When the initial uptake of tetrakis(dimethylamido)hafnium after the inhibitor CF3COOH (100 Pa; a layer with a one-molecule gap in each cell wherever it stays) on bare W(110) versus amorphous Si3N4 with 4.3 NH2 and 4.3 NH per nm² (precursor at 10 Pa) is calculated with transition-state theory on optB88-vdW//r2SCAN+rVV10 (no better than guessing on published processes) (remark: r2SCAN+rVV10 missed its lab check on sticking probabilities; first steps on ideal surfaces, not a film's selectivity; one patch of a glass that a learned potential made; the slab has a lower form; this approach missed its lab check on selectivity; uptake on Si3N4 is rough; uptake on W(110) is rough), the decadic logarithm of the uptake rate ratio r(W(110))/r(Si3N4) at 150 °C is 6.9, the decadic logarithm of the uptake rate ratio r(W(110))/r(Si3N4) at 250 °C is 7.5 and the decadic logarithm of the uptake rate ratio r(W(110))/r(Si3N4) at 350 °C is 7.8.